Ag7Au3Zn [P3m1] / r2SCAN / PDOS(E_F) of silver 4d orbitals per eV per atom of Ag: 0.033 / PDOS(E_F) of gold 5d orbitals per eV per atom of Au: 0.075 / PDOS(E_F) of zinc 3d orbitals per eV per atom of Zn: 0.003
Cu2ScZn2 [P21/m] / r2SCAN / PDOS(E_F) of scandium 3d orbitals per eV per atom of Sc: 0.73 / PDOS(E_F) of copper 3d orbitals per eV per atom of Cu: 0.065 / PDOS(E_F) of zinc 3d orbitals per eV per atom of Zn: 0.006
FeNi4 [Immm] / r2SCAN / PDOS(E_F) of iron 3d orbitals per eV per atom of Fe: 0.47 / PDOS(E_F) of nickel 3d orbitals per eV per atom of Ni: 0.93
BaCuNiSi [P-6m2] / r2SCAN / PDOS(E_F) of barium 5d orbitals per eV per atom of Ba: 0.57 / PDOS(E_F) of nickel 3d orbitals per eV per atom of Ni: 0.71 / PDOS(E_F) of copper 3d orbitals per eV per atom of Cu: 0.13 / PDOS(E_F) of silicon 3p orbitals per eV per atom of Si: 0.49
Sc2PtGa3 [Pmm2] / r2SCAN / PDOS(E_F) of scandium 3d orbitals per eV per atom of Sc: 0.78 / PDOS(E_F) of platinum 5d orbitals per eV per atom of Pt: 0.22 / PDOS(E_F) of gallium 4s orbitals per eV per atom of Ga: 0.030 / PDOS(E_F) of gallium 4p orbitals per eV per atom of Ga: 0.26
Al2GaTi [P4/mmm] / r2SCAN / PDOS(E_F) of titanium 3d orbitals per eV per atom of Ti: 1.38 / PDOS(E_F) of gallium 4s orbitals per eV per atom of Ga: 0.053 / PDOS(E_F) of gallium 4p orbitals per eV per atom of Ga: 0.26 / PDOS(E_F) of aluminum 3p orbitals per eV per atom of Al: 0.14
Mg3InGa12 [P4/mmm] / r2SCAN / PDOS(E_F) of indium 5s orbitals per eV per atom of In: 0.16 / PDOS(E_F) of indium 5p orbitals per eV per atom of In: 0.20 / PDOS(E_F) of gallium 4s orbitals per eV per atom of Ga: 0.11 / PDOS(E_F) of gallium 4p orbitals per eV per atom of Ga: 0.27
LaSc2Mg [Immm] / r2SCAN / PDOS(E_F) of lanthanum 5d orbitals per eV per atom of La: 0.77 / PDOS(E_F) of lanthanum 4f orbitals per eV per atom of La: 0.13 / PDOS(E_F) of scandium 3d orbitals per eV per atom of Sc: 1.05
Ga2Pd8Sc [C2/m] / r2SCAN / PDOS(E_F) of scandium 3d orbitals per eV per atom of Sc: 0.44 / PDOS(E_F) of palladium 4d orbitals per eV per atom of Pd: 0.24 / PDOS(E_F) of gallium 4s orbitals per eV per atom of Ga: 0.11 / PDOS(E_F) of gallium 4p orbitals per eV per atom of Ga: 0.36
LaRhCuGaSn [P4/nmm] / r2SCAN / PDOS(E_F) of tin 5s orbitals per eV per atom of Sn: 0.038 / PDOS(E_F) of tin 5p orbitals per eV per atom of Sn: 0.35
PSc2Te [R3m] / r2SCAN / PDOS(E_F) of scandium 3d orbitals per eV per atom of Sc: 0.92 / PDOS(E_F) of phosphorus 3p orbitals per eV per atom of P: 0.046 / PDOS(E_F) of tellurium 5s orbitals per eV per atom of Te: 0.004 / PDOS(E_F) of tellurium 5p orbitals per eV per atom of Te: 0.048
AuC2Nb4S [P-6m2] / r2SCAN / PDOS(E_F) of niobium 4d orbitals per eV per atom of Nb: 0.57 / PDOS(E_F) of gold 5d orbitals per eV per atom of Au: 0.14 / PDOS(E_F) of carbon 2p orbitals per eV per atom of C: 0.071 / PDOS(E_F) of sulfur 3p orbitals per eV per atom of S: 0.10
YBCO (Ba2YCu3O7) / r2SCAN / PDOS(E_F) of barium 5d orbitals per eV per atom of Ba: 0.014 / PDOS(E_F) of yttrium 4d orbitals per eV per atom of Y: 0.009 / PDOS(E_F) of copper 3d orbitals per eV per atom of Cu: 0.32 / PDOS(E_F) of oxygen 2p orbitals per eV per atom of O: 0.19
Ni2RhPt [I-4m2] / r2SCAN / PDOS(E_F) of nickel 3d orbitals per eV per atom of Ni: 1.12 / PDOS(E_F) of rhodium 4d orbitals per eV per atom of Rh: 0.66 / PDOS(E_F) of platinum 5d orbitals per eV per atom of Pt: 0.40
Ni4AuN [C2/c] / r2SCAN / PDOS(E_F) of nickel 3d orbitals per eV per atom of Ni: 0.74 / PDOS(E_F) of gold 5d orbitals per eV per atom of Au: 0.18 / PDOS(E_F) of nitrogen 2p orbitals per eV per atom of N: 0.35
LaPt5Sb [R-3] / r2SCAN / PDOS(E_F) of lanthanum 5d orbitals per eV per atom of La: 0.15 / PDOS(E_F) of lanthanum 4f orbitals per eV per atom of La: 0.045 / PDOS(E_F) of platinum 5d orbitals per eV per atom of Pt: 0.41 / PDOS(E_F) of antimony 5s orbitals per eV per atom of Sb: 0.028 / PDOS(E_F) of antimony 5p orbitals per eV per atom of Sb: 0.29
CuHf3Mn2 [P4/mmm] / r2SCAN / PDOS(E_F) of hafnium 5d orbitals per eV per atom of Hf: 0.75 / PDOS(E_F) of manganese 3d orbitals per eV per atom of Mn: 0.96 / PDOS(E_F) of copper 3d orbitals per eV per atom of Cu: 0.12
Sr5Pt2Au2 [Cmce] / r2SCAN / PDOS(E_F) of strontium 4d orbitals per eV per atom of Sr: 0.42 / PDOS(E_F) of platinum 5d orbitals per eV per atom of Pt: 0.12 / PDOS(E_F) of gold 5d orbitals per eV per atom of Au: 0.022
AgBaGa [P213] / r2SCAN / PDOS(E_F) of barium 5d orbitals per eV per atom of Ba: 0.30 / PDOS(E_F) of silver 4d orbitals per eV per atom of Ag: 0.025 / PDOS(E_F) of gallium 4s orbitals per eV per atom of Ga: 0.013 / PDOS(E_F) of gallium 4p orbitals per eV per atom of Ga: 0.33
ordered Zr1.5Ti0.5Rh [P4mm] / r2SCAN / PDOS(E_F) of zirconium 4d orbitals per eV per atom of Zr: 0.55 / PDOS(E_F) of titanium 3d orbitals per eV per atom of Ti: 0.74 / PDOS(E_F) of rhodium 4d orbitals per eV per atom of Rh: 0.55
Al8Mg3Y [P3m1] / r2SCAN / PDOS(E_F) of yttrium 4d orbitals per eV per atom of Y: 0.60 / PDOS(E_F) of aluminum 3p orbitals per eV per atom of Al: 0.22
AgBa [Cmcm] / r2SCAN / PDOS(E_F) of barium 5d orbitals per eV per atom of Ba: 0.98 / PDOS(E_F) of silver 4d orbitals per eV per atom of Ag: 0.028
Ca3HfN8Ta3 [R-3m] / r2SCAN / PDOS(E_F) of calcium 3d orbitals per eV per atom of Ca: 0.16 / PDOS(E_F) of hafnium 5d orbitals per eV per atom of Hf: 0.072 / PDOS(E_F) of tantalum 5d orbitals per eV per atom of Ta: 0.36 / PDOS(E_F) of nitrogen 2p orbitals per eV per atom of N: 0.057
Ti2S3 [P21/m] / r2SCAN / PDOS(E_F) of titanium 3d orbitals per eV per atom of Ti: 0.60 / PDOS(E_F) of sulfur 3p orbitals per eV per atom of S: 0.048